Simulation summary

compound & space group & theory & remark & bulk elastic modulus [GPa] \\
\hline
CsInSe2 & I-4m2 & SG4 & - & 28 \\
MgRh$_2$In & #225 & PET-OMAD-S (machine-learned potential) & - & 145 \\
Ba3SrO8 & Imm2 & DFT (r2SCAN) & - & 38 \\
LaPd$_2$Al & #166 & DFT-PBEsol & - & 93 \\
GaGeSb & #164 & DFT-PBEsol & - & 54 \\
Sc$_2$Cu$_3$In$_2$ & #166 & DFT-PBEsol & - & 85 \\
MgCdZn2TeS3 & Cm & DFT-PBEsol & - & 59 \\
YCs$_2$BiSeS$_3$ & #6 & PET-OMAD-S (machine-learned potential) & - & 39 \\
Ti$_2$GaB$_3$ & #44 & PET-OMat-S (machine-learned potential) & - & 185 \\
HfRuPdGa & #119 & hybrid DFT (HSE06) & - & 193 \\
MgLaPt$_2$Al$_2$ & #164 & DFT-PBEsol & - & 103 \\
Y$_2$ZrC$_3$ & #139 & DFT-PBEsol & - & 156 \\
ZrGa$_2$Al & #123 & PET-MAD-S 1.6 (machine-learned potential) & - & 78 \\
BeCdGeTe$_4$ & #82 & DFT-PBEsol & - & 35 \\
La$_2$Co$_2$NiPtAs$_4$ & #21 & DFT (r2SCAN) & doubtful & 103 \\
LiCuInAlTe4 & I-4 & PET-MAD-S 1.6+D3(BJ) (machine-learned potential) & - & 40 \\
ZrSnS2Se2 & Cm & rVV10 & - & 26 \\
In$_3$AlAsSb$_3$ & #160 & DFT-PBEsol & - & 48 \\
HgSnSbBi & #160 & DFT-PBEsol & - & 40 \\
CuHgInTe$_2$S & #1 & DFT-PBEsol & - & 53 \\
CaZn2GaAl & Imm2 & MACE-MPA-0 (machine-learned potential) & - & 54 \\
NaLiSe & #129 & PET-OMat-S+D3(BJ) (machine-learned potential) & - & 34 \\
ZrTa$_2$Rh$_9$ & #164 & DFT-PBEsol & - & 274 \\
Zr4PdAg & Cmmm & DFT-PBEsol & - & 124 \\
Ti$_2$MoRu & #225 & DFT-PBEsol & - & 210 \\
MgHgTe2 & Pmn21 & PET-OMat-S (machine-learned potential) & - & 33 \\
Sr$_2$Co$_2$GaGe & #99 & hybrid DFT (HSE06) & doubtful: a missing or small moment may come from starting with too little spin, or none & 29 \\
Hf$_2$TaV$_3$C$_4$ & #5 & PET-MAD-S 1.6 (machine-learned potential) & - & 193 \\
MgCdCu4O6 & Pmm2 & MACE-MPA-0 (machine-learned potential) & - & 76 \\
ZrPtO4 & I41md & SevenNet-l3i5+D3(BJ) (machine-learned potential) & - & 216 \\
Ti$_4$CuGaN$_2$ & #187 & PET-OMat-S (machine-learned potential) & - & 146 \\
GaAlInB2N5 & Cm & DFT-PBEsol & - & 225 \\